DFT results

## InGaZnO4 quenched into the amorphous state at 270 K ps⁻¹, O atom (bonded to 2 In and 1 Ga; 2.79 Å from the defect) at interstitial H (charge -1; as a hydroxyl; nearest metals Zn at 2.6 Å, Zn at 2.7 Å, Zn at 2.8 Å, In at 2.9 Å and In at 3.3 Å)
HSE06 on r²SCAN geometries results
remark: such values missed their lab check; a learned potential made the glass; metals trap two of the electrons, and in HSE06 such forms are almost never as stable as charge +1; includes a lasting rearrangement of the glass
oxygen-17 quadrupolar coupling C_Q: 5.92 MHz